Simulation summary

Formula & System & Functional & Remark & Energy offset of the reversed-polarization state from the starting state, without dopant migration [meV per formula unit] & Switched charge density along c divided by two (P$_{s}$) [μC/cm²] \\
\hline
Ce-doped Pca21 HfO$_{2}$, 12.5% of cation sites, with (100)-layered dopants occupying adjacent cation planes in sequence & stress-free, Hf28Ce4O64 cell, uniform polarization reversal with the polar and spacer layers swapping roles & DFT-PBEsol & not checked against measurements & -0.1 & 50.6 \\